Computed values

Crystal	Theory	Remark	Frequency per pathway of exchange descent at the step edge at 25 °C [s⁻¹]	Frequency per pathway of exchange descent at the step edge at 100 °C [s⁻¹]	Frequency per pathway of exchange descent at the step edge at 250 °C [s⁻¹]
single Al adatom at an A step (with a square microfacet) of Cu(111)	transition-state theory on PBEsol with r2SCAN+rVV10's prefactor	the same calculation in r2SCAN+rVV10 missed its lab check on barriers; the prefactor is assumed, and may be tenfold off	6.1e+09	2.1e+10	8.4e+10